When a free-standing (001) film of 4 cation layers cut from tetragonal (P42/nmc) HfO2 (indexed on a 3.6 × 3.6 × 5.2 Å cell, in-plane lattice relaxed, with areas as cut, bare) is calculated with LDA on r²SCAN+rVV10 geometries (remark: not checked against measurements), the bulk energy of the parent phase with respect to monoclinic P21/c bulk is 114.6 meV per cation. We ran HSE06 on r²SCAN+rVV10 geometries on a free-standing (110) film of 7 cation layers cut from tetragonal (P42/nmc) ZrO2 (indexed on a 3.6 × 3.6 × 5.2 Å cell, bare) (remark: not checked against measurements) and found that its bulk energy of the parent phase with respect to monoclinic P21/c bulk is 95.3 meV per cation. We ran LDA on r²SCAN+rVV10 geometries on a free-standing (101) film of 8 cation layers cut from polar orthorhombic (Pca21) Hf0.5Zr0.5O2 (polar axis c, Hf and Zr in alternate planes, with 3 H2O taken up on each face per 37 Å² cell) (remark: not checked against measurements) and found that its bulk energy of the parent phase with respect to monoclinic P21/c bulk is 43.3 meV per cation.